clean Mo(110), band of the skeletal bend at CH bonded to two C and Co (mixed with the antisymmetric Co-C stretch of CH bonded to two C and Co; 2 modes per cell) at the reacting site after the step CoCp(CO)2 → Co(C5H5)(CO)* + CO*, slab model with a cell area of 1.1 nm² | rev-vdW-DF2 (remark: not checked against measurements; the product may have lower forms) | IIR per cell (E ⊥ surface) 0.6 km/mol
Ga3AlP4 (space group P-43m), Si on Ga's site, an ordered alloy | DFT-HSE06 (remark: this method missed its lab check) | highest stable charge state 1 e | q_min (lowest stable charge state) 0.00 e
unsupported (101) nanosheet comprising 6 cationic layers of t-Hf₀.₅Zr₀.₅O₂ (P42/nmc), indexed on a 3.6 × 3.6 × 5.2 Å cell, Hf and Zr in alternate planes, bare, doped with 2 N for O and 1 O vacancy per 45 Å² cell, dopants in the second cation layer | r2SCAN+rVV10 (remark: not checked against measurements; the doped film is only metastable) | mean bond-vector displacement upon doping in cation plane 1 from the face nearest the dopants 0.49 Å | mean bond-vector displacement upon doping in cation plane 2 from the face nearest the dopants 0.24 Å | mean bond-vector displacement upon doping in cation plane 3 from the face nearest the dopants 0.06 Å | mean bond-vector displacement upon doping in cation plane 4 from the face nearest the dopants 0.02 Å | mean bond-vector displacement upon doping in cation plane 5 from the face nearest the dopants 0.01 Å | mean bond-vector displacement upon doping in cation plane 6 from the face nearest the dopants 0.02 Å
clean Ru(0001), B atom (bonded to 3 C, and to 3 Ru of the surface) of intact adsorbed BMe3, coverage 0.99 × 10¹⁴ cm⁻² | r2SCAN ΔSCF on r2SCAN+rVV10 geometries (remark: not checked against measurements) | core-level B 1s binding-energy shift (relative to B bonded to 3 C in gaseous BMe3, after adding the adsorbate-free surface's work function) -2.19 eV | initial-state part of the B 1s shift (relative to B bonded to 3 C in gaseous BMe3, after adding the adsorbate-free surface's work function) 1.59 eV | final-state (screening) part of the B 1s shift (relative to B bonded to 3 C in gaseous BMe3, after adding the adsorbate-free surface's work function) -3.78 eV
beta-silicon nitride, Hᵢ–V_Si, μ_tot(q = -1) = 0 μB, μ_tot(q = -2) = 1 μB, q = -2 in a metastable atomic configuration | DD-r2SCAN (remark: a lower electronic state was found; one charge is never the lowest (negative U); such values missed their lab check) | energy released on relaxing charge state -1 from the equilibrium geometry of charge state -2 to its own 2.54 eV | energy released on relaxing charge state -2 from the equilibrium geometry of charge state -1 to its own 3.41 eV
substitutional fluorine impurity (F_O) in amorphous In-Ga-Zn-O of composition In:Ga:Zn = 2:1:3, former O site (originally 3 × In at 2.10/2.10/2.26 Å, 1 × Zn at 2.17 Å) | HISS (remark: a learned potential made the glass; not checked against measurements; one site in one model) | Fermi level, counted upwards from the conduction band minimum, at which the ion takes two electrons and parts into a neutral O vacancy and a distant ion (charge +1) 0.88 eV
free-standing (1̄11) slab of monoclinic (P21/c) HfO₂ with 6 cation layers, 2 H₂O adsorbed on each face and 2 La for Hf with 1 V_O, all per 44 Å² cell, dopants mid-slab | r2SCAN+rVV10 (remark: not checked against measurements; sensitive to the arrangement of H) | magnitude of the change in the vacuum-level step ΔE_vac due to doping 0.32 eV
amorphous InGaZnO4 (cooled at 3 K/ps), Zn atom (bonded to 5 O; to 4 O without the defect; 3.88 Å from the defect) at an O vacancy (charge 0; the missing O was bonded to 1 In, 1 Ga and 1 Zn; nearest metals Zn at 1.5 Å, In at 1.6 Å, Ga at 2.6 Å, Ga at 3.3 Å and In at 3.7 Å) | LAK on r2SCAN geometries (remark: such values missed their lab check; a learned potential made the glass) | electric quadrupole interaction constant C_Q(⁶⁷Zn) 9.6 MHz
clean MgO(100) surface, etch step SOCl2(g) → Cl (on 1 Mg) + SOCl (on 2 Mg and 1 O), with the surface's Mg-O parted (SOCl2 breaking its S-Cl bond), lateral cell size: 1.41 nm² | r2SCAN+rVV10 | calculated thin-slab energy gap before the reaction step, taking surface states into account 4.07 eV | calculated band gap of the thin slab at the transition state, including surface states 1.78 eV | calculated thin-slab energy gap with the products still on the surface, taking surface states into account 2.37 eV
Si₄O₅N₂ on (001) silicon, Si atom (bonded to 1 F at 1.58 Å, 2 O at 1.64 to 1.65 Å and 1 N at 1.75 Å; bonded to the added F; 2.4 Å into the amorphous Si4O5N2 from the interface) at an O vacancy with added F (charge 0; spin moment 1 μB; 2.1 Å into the amorphous Si4O5N2 from the interface) in a stack | PBEsol ΔSCF on HSE06 geometries (remark: atoms' shifts narrowly missed their lab check; one small model of the interface; the mean of any spin-split line; the frozen core made Si's shifts 12% too large in test molecules; includes this model's interface dipole) | BE(Si 2p) − mean BE(Si 2p inside defect-free Si) 3.95 eV
gas-phase dissociative ionization e⁻ + LaCl3(PMe3) → LaCl2(PMe3)⁺ + Cl + 2 e⁻ | ωB97M-V//ωB97X-D3(BJ) (remark: not checked against measurements) | thermochemical onset at 0 K 10.56 eV
silver (111) surface, bare before adsorption, with 10.4 × 10¹⁴ O atoms/cm² adsorbed, reaction H2O(g) → O(surface) + H2(g), in-plane supercell area: 0.86 nm2 | RPBE//r2SCAN+rVV10 (remark: r2SCAN+rVV10 missed its lab check; a rebuilt layer, which a real surface needn't reach) | cumulative average reaction energy up to this coverage, starting from zero 2.32 eV
beta-Ga2O3 (space group C2/m), Au on Ga's site, on the Ga site with 6 O neighbours at a mean 2.00 Å, net spin 1 μB at charge +1 and 0 μB at charge 0 | DFT-HSE06 (remark: such barriers missed their lab check, and real ones can be far lower) | classical electron-capture energy barrier from the crossing of the configuration-coordinate curves, initial charge +1 0.20 eV | Marcus barrier for electron capture in charge state +1 0.24 eV
thermal ALD of Ni on Ni(111) from NiCp(NO), then HI, then H2, doses: 10 Pa for 2 s then 100 Pa for 10 s then 100 Pa for 10 s, with 5 s purges | a mean-field microkinetic model on rev-vdW-DF2 (worse than guessing on published processes) (remark: this model missed its lab check; may miss an oxide, with no Hubbard U; the model has no sink for the precursor's carbon, so any that stays limits growth; no growth of Ni, with solid C favoured; that may be false, as this functional puts deposition too far uphill) | net per-cycle Ni growth at 100 °C 0.00 atoms/nm²
gas-phase formation of Ta(CH₃O)₂Br₃ and HBr from Ta(CH₃O)Br₄ and CH₃OH by protonolysis | ωB97X-D3(BJ) | entropy of the singlet transition state relative to the separated reactants at 298 K and 1 bar -173.6 J/(mol K) | zero-point energy correction to the activation enthalpy from separated reactants (singlet pathway) -8.9 kJ mol⁻¹
amorphous ternary oxide containing indium and zinc in a mole ratio of 1 to 1, In atom (bonded to 6 O; 3.97 Å from the defect) at an O vacancy (charge 0; the missing O was bonded to 1 In and 3 Zn; nearest metals In at 1.5 Å, Zn at 1.9 Å, Zn at 2.2 Å, Zn at 2.9 Å and Zn at 3.3 Å) | DFT-r2SCAN (remark: not checked against measurements; a learned potential made the glass; with the core hole its sign may differ) | In 1s BE shift (initial state only) vs. mean In BE of the defect-free film -0.39 eV | change in the atom's initial-state In 1s binding energy on introducing the defect -0.01 eV